DFT results

crystal; space group; system; theory; remark; result; measured
monoclinic Al3CdP5Si; P21, #4; missing Cd atom (v_Cd); the study of a defect (r²SCAN, against HSE06's band edges, with one trapped carrier's self-interaction removed); -; defect formation energy at mid-gap under the most favorable growth conditions 1.93 eV; -
MgUHf22O24N16; Pm; (10-1) surface; r2SCAN; may be polar; specific surface energy 1.36 J m⁻²; -
wurtzite InN; P63mc, #186; -; the RPA on formation and cohesion (on r²SCAN's orbitals); -; cohesive energy in the random-phase approximation 3.66 eV/atom; cohesive energy = 3.98 eV per atom (wurtzite)
triclinic AlCd15PTe31Zn16; P1, #1; -; HSEsol; -; atomic volume 30.4 Å³ per atom; -
GdBi30CrSe40S8; P1; -; r²SCAN+rVV10; -; atomic volume 29.3 Å³ per atom; -
Ti2Ir3Al; P-3m1; -; r2SCAN; -; magnetic moment 0.29 Bohr magnetons per atom; -
cubic K3O4P; P213, #198; -; HSE06; -; calculated direct gap Eg^dir 5.98 eV; -
rhombohedral AgBeGaO3; R3m, #160; -; HSE06; -; calculated bandgap 2.80 eV; -
orthorhombic Mo3NiPt2; Pmmn, #59; (001)-oriented surface, spin polarisation off; r2SCAN; -; work function 5.20 eV; -
orthorhombic B2Ru; -; dilute solid solution of aluminum; r2SCAN; -; "Ru-site substitutional solution enthalpy of Al 0.62 eV; Ru-site substitutional solution enthalpy of Al at solute saturation 1.31 eV; ΔV per Al-for-Ru substitution -0.7 Å³; Al_Ru–vacancy binding energy 0.20 eV"; -
Y3Sc7O14; P1; -; r2SCAN; -; "modulus of rigidity 98 GPa; E-modulus 248 GPa"; -
monoclinic O10RbV4; C2/m, #12; -; r2SCAN; -; incompressibility 67 GPa; -
monoclinic Hg4N10Zr11; C2/m, #12; -; r2SCAN; -; "theoretical density 9.12 g/cm3; decomposition energy (negative if stable) 23 meV/atom; cohesive energy 6.06 eV/atom; electronic density of states at the Fermi level N(EF) 0.34 per eV per atom"; -
orthorhombic Bi2Ti; Fddd, #70; -; r2SCAN; -; "theoretical density 10.61 g/cm3; decomposition energy (negative if stable) 3 meV/atom; cohesive energy 3.24 eV/atom; electronic density of states at the Fermi level N(EF) 0.40 per eV per atom"; -
monoclinic Na5Se8TaW; C2, #5; -; r²SCAN+rVV10; -; "theoretical density 4.45 g/cm3; cohesive energy 3.89 eV/atom"; -
monoclinic LaP5; P21/m, #11; -; r2SCAN; -; "modulus of rigidity 26 GPa; E-modulus 64 GPa"; -
rhombohedral Ba2Na2O3; R-3m, #166; -; r²SCAN+rVV10; -; magnetic moment 0.00 Bohr magnetons per atom; -
Ba2AlPS2; Pnma; -; HSE06; -; ΔHf -1.72 eV/atom; -
orthorhombic AsPSnZn; I212121, #24; -; r²SCAN+rVV10, with faces that a learned potential relaxed and DFT didn't; -; E_f (5 nm NP, from slabs relaxed by MLIP, not DFT) -0.080 eV/atom; -
olivine-type Al2BeO4; -; ion: O, by: vacancy, directions: 1; a search for hops corrected in HSE06 (with a learned potential, which alone relaxed some or all structures); here with no correction for the supercell's size; HSE06 migration energy for vacancy-mediated O diffusion along the most favorable pathway 1.77 eV; -
low quartz (O2Si); -; Cu interstitial (Cu_i); r²SCAN, against HSE06's band edges; -; "depth of the donor charge transition level from the CBM 1.74 eV; acceptor energy level EA measured from the top of the valence band 6.04 eV; depth of the defect's deepest level from the nearer band edge 1.74 eV"; -
trigonal Au6Ge6KSc4Sr; P3, #143; -; r2SCAN; -; atomic volume 20.6 Å³ per atom; -
monoclinic BNOSr; P21/c, #14; (10-2)-oriented surface; DD-RSH-CAM, as a correction to r²SCAN; about 0.6 eV less on a face of like energy; "depth of the DD-RSH-CAM conduction band minimum below the vacuum level 0.18 eV; E_vac − E_VBM (DD-RSH-CAM, lowest-energy surface) 6.14 eV"; -
Co2GaN3; Imm2; -; r2SCAN; -; incompressibility 160 GPa; -
tetragonal Li4S5Zn3; I-4m2, #119; (105)-oriented surface; r2SCAN; may be polar; specific surface energy 0.62 J m⁻²; -
cubic C7Nb2Sc6; Fm-3m, #225; -; r²SCANh; -; ΔHf -0.67 eV/atom; -
triclinic AlB15Cu16OSe31; P1, #1; -; r²SCANh; -; ΔHf -0.30 eV/atom; -
monoclinic AlGa2InO6; C2/c, #15; -; DD-r²SCANH with spin-orbit coupling; -; calculated bandgap 5.25 eV; -
monoclinic Al9Co3Sc2; C2/c, #15; (20-1)-oriented surface, spin polarisation off; r2SCAN; -; specific surface energy 1.96 J m⁻²; -
trigonal CuLaSi2SrZn; P3m1, #156; -; r2SCAN; -; calculated bandgap 0.00 eV; -
CuAlCl4; P-42c; -; r2SCAN; -; "depth of the hole polaron level 0.68 eV; self-trapping energy for holes 0.26 eV"; -
hexagonal Al3Lu2Re; P63/mmc, #194; He interstitial (He_i); r2SCAN; in a cell of 12 atoms; "Eb of one added He atom -1.85 eV; ΔV on adding one He atom 6.4 Å³"; -